Simulation summary

- monoclinic HfO2, defect pair of a Nb substitutional on Hf and a Zr substitutional on Hf, charge -1, spin 1, about C1 symmetry, nucleus: O with 3 Hf at 2.12 to 2.20 Å and 1 Nb at 2.25 Å, 2.25 Å from the atom with the most spin: r2SCAN on HSE06 geometries (remark: in a test radical the isotropic part was over 25% off the all-electron value) isotropic ¹⁷O HFCC -1.02 MHz, ¹⁷O anisotropic HFCC A_aniso (A∥ = A_iso + 2A_aniso) 0.86 MHz
- α-Al2O3 (space group R-3c), F on O's site next to Ge on Al's site, charge +1, spin 1/2, about C1 symmetry, nucleus: O with 3 Al at 1.85 to 1.98 Å and 1 Ge at 2.13 Å, 2.13 Å from the atom with the most spin: PBEsol on HSE06 geometries (remark: this charge is never the stable one) isotropic ¹⁷O HFCC -64.5 MHz, ¹⁷O anisotropic HFCC A_aniso (A∥ = A_iso + 2A_aniso) -14.5 MHz, CQ(¹⁷O) 2.33 MHz, ∫(ρ↑ − ρ↓) dV over the atom's Voronoi cell 0.092 electrons